Computed values

- Co segregated at the Σ9 (114)[1-10] symmetric tilt grain boundary in bcc W, replacing W at the most open boundary site, coverage of one solute atom per 0.85 nm²: r2SCAN (remark: this method missed its lab check) ΔE_seg (bulk W substitutional reference, negative = exothermic segregation) -0.05 eV